Computed values

Compound & Case & Theory & Remark & Initial-state contribution to the sulfur 2p3/2 chemical shift from sulfur with 4 bonded fluorine neighbours in SF4 vapour [eV] \\
\hline
fluorinated monoclinic HfO2(-111) surface (18.3 F/nm²) & S atom (in F3S, which has no bond to the surface; bonded to 3 F) of reacted SF4 (split into F3S (with no bond to the surface) and F (on Hf)), adsorption density 0.76 nm⁻² & r²SCAN ΔSCF on r²SCAN+rVV10 geometries & not checked against measurements; the surface is metastable, as it has a lower form; other products may be lower & 2.19 \\